Simulation summary

When GaB5As6 (space group Pmm2) (-2% uniaxial strain along [001]) is calculated with PBEsol, the energy relative to the unstrained structure is 3.877 meV per atom and the applied uniaxial stress (σ > 0 for tension) is -3.922 GPa. We ran MACE-MPA-0 (machine-learned potential) on TiHfPb₂O₆ (space group No. 25) (under biaxial strain of +0.8% in the (001) plane) and found that its energy relative to the unstrained structure is 1.117 meV per atom and its half-trace of the in-plane stress tensor (compression negative) is 1.638 GPa. When AlCu₂Ag₂ (space group No. 160) (uniaxial [0001] strain of +3.6%) is calculated with PBE, the energy relative to the unstrained structure is 6.806 meV per atom and the applied uniaxial stress (σ > 0 for tension) is 4.033 GPa. When Ti₂ZrHfO₈ (space group No. 6) (uniaxial [001] strain of -1%) is calculated with PET-OMAD-S (machine-learned potential), the energy relative to the unstrained structure is 0.207 meV per atom and the applied uniaxial stress (σ > 0 for tension) is -0.303 GPa. When 1T-HfSe₂ (uniaxial [11-20] strain of -1.6%) is calculated with PET-MAD-S 1.6+D3(BJ) (machine-learned potential), the energy relative to the unstrained structure is 2.329 meV per atom and the applied uniaxial stress (σ > 0 for tension) is -1.867 GPa. When BiSbTe₃ (space group No. 160) (uniaxial [1-100] strain of +0.75%) is calculated with PBE+D3(BJ), the energy relative to the unstrained structure is 0.282 meV per atom and the applied uniaxial stress (σ > 0 for tension) is 0.370 GPa. We ran PBE on TiBa₃O₅ (space group No. 140) (+1% biaxial strain in (110), no Poisson relaxation) and found that its energy relative to the unstrained structure is 1.513 meV per atom and its half-trace of the in-plane stress tensor (compression negative) is 1.527 GPa. We ran PET-OMat-S (machine-learned potential) on CuNi₂Co (space group No. 12) (+2% biaxial strain in (001), no Poisson relaxation) and found that its energy relative to the unstrained structure is 11.15 meV per atom and its half-trace of the in-plane stress tensor (compression negative) is 7.778 GPa.